Q: What does r2SCAN give for the (001) surface of Ti2NbSb [P4/mmm]?
A: The specific surface energy is 1.28 J/m^2.

Task: estimate the r2SCAN result for the (2 1 1) surface of tetragonal TaMo4 [I4/m, tetragonal].
Answer: specific surface energy 3.03 J/m^2

Task: estimate the r2SCAN result for the (0 0 1) surface of tetragonal Mn6RuRh [P4/mmm, tetragonal].
Answer: specific surface energy 2.04 J/m^2

Task: estimate the r2SCAN result for the (2 1 1) surface of B27-TiB.
Answer: specific surface energy 3.01 J/m^2

Task: estimate the r2SCAN result for the (1 1 0) surface of monoclinic Cs3AlO3 [P2_1/c, monoclinic].
Answer: specific surface energy 0.27 J/m^2

Q: What does r2SCAN give for the (1 0 1) surface of orthorhombic TiV2Cr [Immm, orthorhombic]?
A: The specific surface energy is 2.27 J/m^2.

Task: estimate the r2SCAN result for the (-1 1 2) surface of triclinic TiSn4O10 [P-1, triclinic].
Answer: specific surface energy 1.23 J/m^2

Q: What does r2SCAN give for the (2 1 1) surface of tetragonal Ca2YIr4Ge4 [I-42m, tetragonal]?
A: The specific surface energy is 1.40 J/m^2.

Task: estimate the r2SCAN result for the (1 2 3) surface of tetragonal MgHgGe2P4 [I-4, tetragonal] (remark: may be polar).
Answer: specific surface energy 0.82 J/m^2

Q: What does r2SCAN give for the (10-13) surface of hexagonal Hf2TiN [P6_3/mmc, hexagonal]?
A: The specific surface energy is 2.01 J/m^2.

Q: What does r2SCAN+rVV10 give for the (001) surface of MgSnN2 [Pna21] (remark: may be polar)?
A: The specific surface energy is 2.38 J/m^2.

Q: What does r2SCAN+rVV10 give for the (021) surface of AlCl3 [C2/m]?
A: The specific surface energy is 0.23 J/m^2.

Task: estimate the r2SCAN result for the (01-12) surface of rhombohedral AuCrS2 [R-3m, rhombohedral].
Answer: specific surface energy 0.57 J/m^2

Task: estimate the r2SCAN+rVV10 result for the (1 0 0) surface of sulvanite Cu3NbTe4 (remark: may be polar).
Answer: specific surface energy 0.68 J/m^2

Task: estimate the r2SCAN result for the (0 0 1) surface of tetragonal Sn2MoO6 [P4_2/mnm, tetragonal].
Answer: specific surface energy 0.51 J/m^2

Task: estimate the r2SCAN result for the (221) surface of L12 Ni3Pt [Pm-3m].
Answer: specific surface energy 2.11 J/m^2